## tetragonal SiS2 (I-42d, no. 122), Sn replacing Si, 1 in 16
DFT-PBEsol results
substitution energy: 1.0 eV

## AuIn2 (Fm-3m), Hg substituting for Au, 1 in 8
DFT-PBEsol results
substitution energy: 0.7 eV

## Rb2NaMgF6 (I4/mmm, no. 139), Ba replacing Rb, 1 in 6
DFT-PBEsol results
substitution energy: -6.5 eV

## TaW2Mo3 (P4/mmm), Ti substituting for Ta, 1 in 4
PET-MAD-S 1.6 (machine-learned potential) results
substitution energy: -0.1 eV

## MnCoO4 (Imma, no. 74), Fe replacing Mn, 1 in 4
DFT-PBEsol results
substitution energy: 1.2 eV

## Ti2GaC MAX phase (P63/mmc), Sn substituting for Ga, 1 in 8
PET-OMAD-S (machine-learned potential) results
substitution energy: -0.2 eV

## Ag5Sn2 (P-1, no. 2), Au replacing Ag (next to 8 Ag and 4 Sn), 1 in 20
r2SCAN+SOC results
remark: doubtful: it includes the strain energy of another functional's geometry
substitution energy: -0.2 eV

## In5Al2NP6 (P1, no. 1), Ge replacing P (site 3 of 6), 1 in 12
PET-MAD-S 1.6 (machine-learned potential) results
substitution energy: 2.1 eV

## Hf3TaN4 (Pmm2, no. 25), Ti replacing Hf (site 2 of 3), 1 in 12
DFT-r2SCAN results
substitution energy: 0.1 eV

## Co5Al6 (C2/m, no. 12), Ni replacing Co (14-fold site), 1 in 15
DFT-r2SCAN results
substitution energy: -0.2 eV

## Pd7CuAs2 (I4/mmm, no. 139), Si replacing As, 1 in 6
AM05 results
remark: doubtful: it includes the strain energy of another functional's geometry
substitution energy: -1.1 eV

## ordered Mg0.5Hg0.5S (R-3m, no. 166), I replacing S, 1 in 14
PET-OMat-S (machine-learned potential) results
substitution energy: 0.6 eV

## Hf3FeRh2 (P4/mmm, no. 123), Ag replacing Rh, 1 in 8
DFT-PBEsol results
substitution energy: 2.0 eV

## LiAgAl2S4 (I-4, no. 82), Sb replacing S, 1 in 16
DFT-HSE06 results
substitution energy: 3.3 eV

## SbTeSe (C2/m, no. 12), Ge replacing Sb, 1 in 12
DFT-PBEsol results
substitution energy: 0.3 eV

## Pt3S2Se2Te2 (P3m1), As substituting for S (site 2 of 2), 1 in 8
HSE06+D3(BJ) results
remark: doubtful: it includes the strain energy of another functional's geometry
substitution energy: -0.3 eV

## CdHg2Zn5S8 (P3m1), Cl substituting for S (site 5 of 8), 1 in 24
MACE-MPA-0 (machine-learned potential) results
substitution energy: -0.1 eV

## Al3GaSb3As (R3m), Hg substituting for Ga, 1 in 4
DFT-r2SCAN results
remark: doubtful
substitution energy: 1.2 eV

## SrPtAs (I4_1md, no. 109), Ca replacing Sr, 1 in 10
DFT-r2SCAN results
substitution energy: 0.1 eV

## Mg3Y3PtPd2 (P31m, no. 157), Sn replacing Mg, 1 in 9
SevenNet-l3i5 (machine-learned potential) results
substitution energy: -0.6 eV

## Ni5Al3 (Cmmm, no. 65), Au replacing Ni (next to 6 Al and 6 Ni), 1 in 20
r2SCAN+rVV10 results
substitution energy: 0.8 eV

## Y2C3N6 (C2/m, no. 12), Ru replacing Y, 1 in 6
DFT-PBEsol results
substitution energy: 8.2 eV

## La3Zn2 (I4/mmm), Hf substituting for La (13-fold site), 1 in 15
MACE-MPA-0 (machine-learned potential) results
substitution energy: 0.9 eV

## CaCu2O3 (Pmmn, no. 59), Mg replacing Ca, 1 in 8
SevenNet-0 (machine-learned potential) results
substitution energy: 1.0 eV

## ScZr4N4 (I4/m, no. 87), C replacing N, 1 in 16
DFT-PBEsol results
substitution energy: 1.9 eV

## Rb3SbF6 (R3, no. 146), Sn replacing Sb, 1 in 4
DFT-PBEsol results
substitution energy: 0.2 eV

## Ni7Si (Fm-3m, no. 225), Al replacing Si, 1 in 4
rVV10 results
substitution energy: -0.2 eV

## Ir2AuZn4 (Cmmm, no. 65), Al replacing Zn (11-fold site), 1 in 16
DFT-r2SCAN results
substitution energy: -1.0 eV

## Hf8CN4 (R-3m, no. 166), As replacing N (site 2 of 2), 1 in 8
r2SCAN+D3(BJ)-ATM results
remark: doubtful: it includes the strain energy of another functional's geometry
substitution energy: 4.2 eV

## PdAl2 (Fm-3m, no. 225), Sc replacing Al, 1 in 16
AM05 results
remark: doubtful: it includes the strain energy of another functional's geometry
substitution energy: 0.1 eV

## AgNCO (P2_1/m, no. 11), As replacing Ag, 1 in 8
DFT-HSE06 results
remark: doubtful: it includes the strain energy of another functional's geometry
substitution energy: 1.9 eV

## Sc6As2Te3Se (P-1), I substituting for Te (site 1 of 2), 1 in 9
r2SCAN+SOC results
remark: doubtful: it includes the strain energy of another functional's geometry
substitution energy: 0.9 eV